First-principles data

ZnHgSeTe (Pmm2), +3% biaxial strain in the (001) plane by GGA-PBE -> longest Te–neighbour distance in the first coordination sphere 2.849 Å, relative change in the (001) interplanar spacing -3.808 %
orthorhombic RbCoSiO₄ (Pnma) by PBE+U -> magnetization M 0.00 μB/atom